First-principles data

When an N atom (bonded to 2 C and Hf, and to Ir of the surface; one of 2 alike) of intact adsorbed Hf(NMe2)4 on Ir(111)-(2×2)-O (θ = 1/4, fcc sites) (coverage 0.98 × 10¹⁴ cm⁻²) is calculated with r2SCAN on r2SCAN+rVV10 geometries, the Bader charge of N (ground state) is -1.12 e, the Bader charge of N (with the core hole, counting its charge) is -1.14 e and the adsorbate's gain of Bader electrons with the core hole (which overstates the charge transfer) is 0.63.
When a vacancy of Ga next to interstitial F in wurtzite GaN [P63mc] (charge -2, atom: N with 1 F at 1.47 Å and 3 Ga at 1.95 to 1.96 Å, 1.5 Å from the defect) is calculated with r²SCAN, the Bader charge of N (ground state) is -0.83 e and the change in the Bader charge of N (from the perfect crystal) is 0.78 e.
When the Hᵢ–Nᵢ center in aluminum nitride (charge 0, atom: N with 1 H at 1.03 Å, 1 N at 1.46 Å and 2 Al at 1.81 to 1.87 Å, part of the defect) is calculated with r²SCAN, the Bader charge of N (ground state) is -1.27 e and the change in the Bader charge of N (from the perfect crystal) is 1.13 e.
We ran r2SCAN on r2SCAN+rVV10 geometries on an N atom (bonded to 2 C and Si, and to Si of the surface) of intact adsorbed SiMe3(NEt2) on surface of dried amorphous SiO₂, with exposed Si atoms under strain and 1.4 free OH per square nanometre (coverage 0.69 × 10¹⁴ cm⁻²) (remark: one small patch, and a learned potential made the glass; the surface is metastable, as it has a lower form) and found that its Bader charge of N (ground state) is -1.56 e, its Bader charge of N (with the core hole, counting its charge) is -1.35 e and its adsorbate's gain of Bader electrons with the core hole (which overstates the charge transfer) is 0.14.
When the Al_Si–O_N center in beta-silicon nitride (charge q = 0, host site N (CN 3, d(N–Si) = 1.73 Å)) is calculated with r²SCAN, the Bader charge of N (mean over 2 atoms 3.1 Å from the defect's centre) is -2.31 e, the Bader charge of N (mean over 2 atoms 3.4 Å from the defect's centre) is -2.31 e and the Bader charge of N (one atom 3.6 Å from the defect's centre) is -2.31 e.
When an N atom (in C6H18N3Si; bonded to 2 C and Si; N-C 1.45 Å, N-Si 1.72 Å) of reacted SiH(NMe2)3 (split into C6H18N3Si (on Si) and H (on Ni)) on clean (010)-oriented NiSi surface (Pnma convention, b shorter than a and c) (coverage 0.89 × 10¹⁴ cm⁻²) is calculated with r2SCAN on r2SCAN+rVV10 geometries (remark: the thin slab distorts; the surface is metastable, as it has a lower form; other products may be lower), the Bader charge of N (ground state) is -1.55 e.
We ran r2SCAN on r2SCAN+rVV10 geometries on a surface N atom (bonded to H and 3 Ti, and to Hf of the adsorbate; 0.1 Å above the adsorbate-free surface's top heavy atom; one of 2 alike) beside the adsorbed product of the step N-H* + HfCl4 → N-HfCl3* + HCl on TiN(111), with a full layer of NH in the places of the next N (coverage 1.08 per nm²) (remark: an idealized termination; the product may have lower forms) and found that its Bader charge of N (ground state) is -1.60 e and its Bader charge of N (with the core hole, counting its charge) is -1.39 e.
When an N atom (bonded to 2 H and C, and to Ru of the surface; donating an H bond to O) of intact adsorbed aniline on O(2×2)/Ru(0001) surface with hcp-site O at 1/4 ML coverage (coverage 0.99 × 10¹⁴ cm⁻²) is calculated with r2SCAN on r2SCAN+rVV10 geometries, the Bader charge of N (ground state) is -1.26 e, the Bader charge of N (with the core hole, counting its charge) is -1.30 e and the adsorbate's gain of Bader electrons with the core hole (which overstates the charge transfer) is 0.39.
We ran r2SCAN on r2SCAN+rVV10 geometries on an N atom (bonded to 2 H and C, and to Mo of the surface) of intact adsorbed aniline on pristine molybdenum (110) substrate (coverage 0.89 × 10¹⁴ cm⁻²) and found that its Bader charge of N (ground state) is -1.26 e, its Bader charge of N (with the core hole, counting its charge) is -1.29 e and its adsorbate's gain of Bader electrons with the core hole (which overstates the charge transfer) is 0.66.
When an N atom (bonded to 2 C and Ta, and to Si of the surface; N-C 1.49 to 1.50 Å, N-Ta 2.18 Å, N-surface Si 2.00 Å) of intact adsorbed Ta(NMe2)5 on bare Si(100) slab with p(2×2) dimer buckling (coverage 0.85 × 10¹⁴ cm⁻²) is calculated with r2SCAN on r2SCAN+rVV10 geometries (remark: partly dissociated, with a bond stretched by over 18%; at best metastable, as a reacted form is lower), the Bader charge of N (ground state) is -1.41 e, the Bader charge of N (with the core hole, counting its charge) is -1.29 e and the adsorbate's gain of Bader electrons with the core hole (which overstates the charge transfer) is 0.24.
When N trapped at a vacancy of Si in RhSi [Pnma] (N next to 2 Si and 3 Rh) is calculated with r²SCAN, the Bader charge of N is -1.62 e and the Bader volume of N is 12.1 Å³.
We ran r2SCAN on r2SCAN+rVV10 geometries on an N atom (in C6H18N3Sn; bonded to 2 C and Sn) of reacted Sn(NMe2)4 (split into C6H18N3Sn (on Co and Si) and C2H6N (on Si)) on Si-terminated bare CoSi₂(111) surface (outermost trilayer Si-Co-Si) (coverage 0.91 × 10¹⁴ cm⁻²) (remark: other products may be lower; the hole is probably overscreened in this small cell) and found that its Bader charge of N (with the core hole, counting its charge) is -1.18 e and its adsorbate's gain of Bader electrons with the core hole (which overstates the charge transfer) is 0.69.
When an N atom (bonded to 2 C and Si, and to Al of the surface) of intact adsorbed SiH(NMe2)3 on amorphous Al₂O₃ surface at a coverage of 7.2 F atoms per nm² (coverage 0.90 × 10¹⁴ cm⁻²) is calculated with r2SCAN on r2SCAN+rVV10 geometries (remark: one small patch, and a learned potential made the glass; the surface is metastable, as it has a lower form), the Bader charge of N (ground state) is -1.57 e, the Bader charge of N (with the core hole, counting its charge) is -1.36 e and the adsorbate's gain of Bader electrons with the core hole (which overstates the charge transfer) is 0.11.
When an N atom (bonded to 2 Si and Sn; one of 2 alike) of gaseous bis(bis(trimethylsilyl)amido)tin (Sn(hmds)2) (single molecule in vacuum) is calculated with r2SCAN on r2SCAN+rVV10 geometries, the Bader charge of N (ground state) is -2.09 e and the Bader charge of N (with the core hole, counting its charge) is -1.62 e.
When an N atom (bonded to H, N and C) of intact adsorbed benzotriazole on bare NiAl(110) surface (coverage 1.08 × 10¹⁴ cm⁻²) is calculated with r2SCAN on r2SCAN+rVV10 geometries, the Bader charge of N (ground state) is -0.86 e, the Bader charge of N (with the core hole, counting its charge) is -1.01 e and the adsorbate's gain of Bader electrons with the core hole (which overstates the charge transfer) is 0.93.
When an N atom (bonded to 4 Ti at 1.96 to 2.05 Å; 4.7 Å from the defect's centre; in the electrode's outer plane) at Al on Ti's site (2.0 Å into the amorphous Al2O3 from the electrode's outer plane) in a stack of metal-insulator-metal stack (amorphous Al₂O₃, TiN(001) electrodes, O excess of 5.2 atoms/nm²) is calculated with r²SCAN (remark: one small model of the interface; the stack has a lower, rebuilt form; includes a wider rearrangement of the stack; atoms move off their sites), the Bader charge of N (ground state) is -1.60 e.
When an N atom (bonded to 2 C and Si, and to Ge of the surface) of intact adsorbed SiMe3(NMe2) on bare Ge(100), with buckled dimers (p(2×2)) (coverage 0.78 per nm²) is calculated with r2SCAN on r2SCAN+rVV10 geometries, the Bader charge of N (ground state) is -1.44 e, the Bader charge of N (with the core hole, counting its charge) is -1.29 e and the adsorbate's gain of Bader electrons with the core hole (which overstates the charge transfer) is 0.28.
When an N atom (bonded to 2 C and Hf, and to Rh of the surface; one of 3 alike) of intact adsorbed HfCp(NMe2)3 on pristine rhodium (111) substrate (coverage 1.01 × 10¹⁴ cm⁻²) is calculated with r2SCAN on r2SCAN+rVV10 geometries, the Bader charge of N (ground state) is -1.18 e, the Bader charge of N (with the core hole, counting its charge) is -1.17 e and the adsorbate's gain of Bader electrons with the core hole (which overstates the charge transfer) is 0.68.
We ran r2SCAN on r2SCAN+rVV10 geometries on an N atom (bonded to N and O) of intact adsorbed N2O on hydroxylated monoclinic HfO2(-111), with 2.3 terminal OH and 2.3 bridging OH per nm² (coverage 0.76 per nm²) (remark: less sure, as electrons probably drifted into a level that the hole pulls down) and found that its Bader charge of N (with the core hole, counting its charge) is -0.35 e and its adsorbate's gain of Bader electrons with the core hole (which overstates the charge transfer) is 0.43.
When an N atom (bonded to 5 Ti at 2.01 to 2.12 Å; 3.0 Å from the defect's centre; 2.2 Å into the electrode from the electrode's outer plane) at F on N's site (in the electrode's outer plane) in a stack of metal-insulator-metal stack (amorphous HfO₂, TiN(001) electrodes, O excess of 5.2 atoms/nm²) is calculated with r²SCAN (remark: one small model of the interface; the stack has a lower, rebuilt form; includes a wider rearrangement of the stack; atoms move off their sites), the Bader charge of N (ground state) is -1.69 e.
We ran r2SCAN on r2SCAN+rVV10 geometries on an N atom (in C6H18HfN3; bonded to 2 C and Hf; one of 2 alike) of the adsorbed product of the step O-H* + Hf(NMe2)4 → O-Hf(NMe2)3* + HNMe2 on OH-terminated amorphous InGaZnO₄ (6.9 OH nm⁻²) (coverage 0.86 × 10¹⁴ cm⁻²) (remark: one small patch, and a learned potential made the glass; the surface is metastable, as it has a lower form; the product may have lower forms) and found that its Bader charge of N (ground state) is -1.30 e, its Bader charge of N (with the core hole, counting its charge) is -1.21 e, its adsorbate's gain of Bader electrons with the core hole (which overstates the charge transfer) is 0.18 and its range of the initial-state N 1s shifts over the like atoms (highest less lowest) is 0.11 eV.
We ran r2SCAN on r2SCAN+rVV10 geometries on an N atom (in C12H29N3Ta; bonded to 2 C and Ta, and to Ti of the surface) of reacted Ta(NtBu)(NEt2)3 (split into C12H29N3Ta (on Si and Ti) and C4H10N (on Si and Ti)) on bare C54-TiSi2(001) (coverage 0.64 per nm²) (remark: the thin slab distorts; the surface is metastable, as it has a lower form; other products may be lower) and found that its Bader charge of N (ground state) is -1.27 e, its Bader charge of N (with the core hole, counting its charge) is -1.20 e and its adsorbate's gain of Bader electrons with the core hole (which overstates the charge transfer) is 0.63.